Calculated properties

hydroxylated α-Al2O3(0001) surface with 5.1 terminal and 5.1 bridging OH groups per nm², B atom (in BCl2; bonded to 2 Cl, and to 2 O of the surface) of reacted BCl3 (split into BCl2 (on O) and Cl (on Al)), coverage 0.73 per nm²; PBEsol ΔSCF on r2SCAN+rVV10 geometries (remark: its lab check passed, but had no case like this; other products may be lower); core-level B 1s binding energy (from the vacuum level of the adsorbate-free surface, calibrated to one measured line): 198.79 eV